DFT results

crystal  space group  case  method  surface energy of the most stable (101) termination [J/m2]  work function of the most stable (101) termination [eV]
Ni3B  Pnma  face: (1 0 1)  r2SCAN+rVV10  2.83  4.80